Computed values

Crystal & Symmetry & Case & Theory & Remark & Result \\
\hline
the reaction H2* + Cl* → HCl* + H* on Si-terminated MnP-type RhSi(011) (axes b < a < c) & - & - & harmonic transition-state theory on rev-vdW-DF2 & this method missed its lab check on barriers & log₁₀(k1/s⁻¹), forward step, per site with θ = 1 for each adsorbed reactant, T = 200 °C -0.4; log₁₀(k1/s⁻¹), forward step, per site with θ = 1 for each adsorbed reactant, T = 300 °C 1.3; log₁₀(k1/s⁻¹), forward step, per site with θ = 1 for each adsorbed reactant, T = 400 °C 2.5; log10(k_rev/s⁻¹) at 300 °C, per site at unit coverages 10.2 \\
gaseous CH⁺ & - & cation of: methylidyne & ωB97M-V//ωB97X-D3(BJ) & - & lowest-energy spin multiplicity 1 \\
amorphous InGaZnO4 of low density (5.53 g/cm³) & - & O atom (bonded to 1 Ga and 2 Zn at 1.82 to 1.94 Å), defect-free, quenched sample 6 & r2SCAN & such values missed their lab check; a learned potential made the glass & C_Q(¹⁷O) 4.64 MHz; electric field gradient asymmetry parameter 0.18 \\
dissociative attachment process e + MgFCl → F⁻ + MgCl in the gas phase & - & - & PBE0-D3(BJ)//ωB97X-D3(BJ) & not checked against measurements & thermodynamic threshold energy at 0 K 2.50 eV \\
loss of one H atom from adsorbed SiHOH to the W(110) surface, leaving SiOH* and H* & - & - & harmonic transition-state theory on optB88-vdW//rev-vdW-DF2 & the same calculation in rev-vdW-DF2 missed its lab check on barriers & log₁₀ of the forward rate constant kf (s⁻¹) at 200 °C 12.8; log₁₀ of the forward rate constant kf (s⁻¹) at 300 °C 12.8; log₁₀ of the forward rate constant kf (s⁻¹) at 400 °C 12.9; log10(k_rev/s⁻¹) at 300 °C, per site at unit coverages 9.3 \\
Hf2Si & I4/mcm & (100) top surface, current along [001], single crystal with fully diffuse surfaces & r2SCAN + a Boltzmann size-effect model & not checked against measurements; its bulk resistivity comes from a calculation that missed its lab check & electrical resistivity at T = 295 K for a square cross-section interconnect line with 5 nm width 27.1 micro-ohm cm; electrical resistivity at T = 295 K for a square cross-section interconnect line with 10 nm width 20.2 micro-ohm cm; electrical resistivity at T = 295 K for a square cross-section interconnect line with 20 nm width 16.7 micro-ohm cm \\
the Σ3 (110) twist grain boundary in fcc Ag & - & - & PBEsol & not checked against measurements; a lower structure may exist; the work of separation may be too high; the cut leaves faces that lie above the crystal's plain ones & interfacial work of separation 1.94 J/m² \\
adsorbed CH3CH2C on Ru(10-15) & - & - & rev-vdW-DF2 & this method missed its lab check & reaction energy of formation from gaseous CH4 and gaseous H2 1.44 eV \\
the gas-phase dissociation SiH2I → SiH2 + I & - & - & PBE0-D3(BJ)//ωB97X-D3(BJ) & not checked against measurements & bond dissociation energy at 0 K 2.54 eV \\
an O vacancy near the interface of amorphous Al2O3 on amorphous InGaZn4O7 & - & 6.4 Å into the amorphous InGaZn4O7 from interface 1, at a site bonded to 1 Ga + 1 In + 2 Zn & HSE06 & one site in one model & total spin magnetisation in charge state +1 1 Bohr magnetons; d_min(Zn–Zn) across the vacancy, q = +1 3.10 Å; Hirshfeld spin population of the most spin-polarized atom, In, charge state +1 0.35 Bohr magnetons \\
reactant complex of the gas-phase abstraction Ru(PhEt)(chd) + OH → Ru(cyclo[CH2CHCHCHCHCH])(PhEt) + H2O & - & doublet; PhEt: ethylbenzene, chd: 1,3-cyclohexadiene & ωB97X-D3(BJ) & - & ΔS(298 K, 1 bar) relative to separated reactants -143.9 J/(mol K); length of the additional Ru-O bond between the two reactants 1.95 Å; Mayer bond order of the additional Ru–O bond between the two reactants 0.86; Hirshfeld group charge Q of the atoms originating from the first reactant 0.32 e; Nα − Nβ on the first reactant fragment 0.85 \\
S on Pd's site in free-standing monolayer PdS2 (pentagonal) & - & - & dielectric-dependent range-separated hybrid r2SCAN & such values missed their lab check & donor level (1+/0) above Ev 0.29 eV; donor level (1+/0) below Ec 2.47 eV; vacuum-referenced (+1/0) charge transition level -6.24 eV \\